Computed values

According to r²SCAN on r²SCAN+rVV10 geometries, a surface Zr atom (bonded to 6 O, and to N of the adsorbate; 1.2 Å below the adsorbate-free surface's top heavy atom) beside reacted Ta(NtBu)(NEt2)3 (split into C12H29N3Ta (on O and Zr) and C4H10N (on Zr)) on bare monoclinic ZrO2(-111) (coverage 0.56 per nm²) (remark: other products may be lower) has a net Bader charge of the zirconium atom in the ground state of 2.60 e and a Bader charge on Zr in the core-hole state, including the charge of the hole of 2.60 e.

According to r²SCAN, the Al_Si–H_i pair in zircon-type ZrSiO4 (in the q = 0 charge state) has a Bader partial charge q on one zirconium atom lying 3.8 Å from the defect center of 2.75 e, a Bader partial charge q on one zirconium atom lying 4.4 Å from the defect center of 2.74 e and a Bader partial charge q on one oxygen atom lying 4.9 Å from the defect center of -1.47 e.